## interstitial H near the interface of SiO2 on the polar faces of 4H-SiC, 4.1 Å into the amorphous SiO2 from interface 2, the C face, (000-1), of 4H-SiC against SiO2, bonded to 1 O at charge +1, bonded to 1 Si at charge -1
HISS results
remark: one site in one model; a metastable level in HSE06; the same calculation in HSE06 missed its lab check
defect level (0/-1) above EV of 4H-SiC: 2.61 eV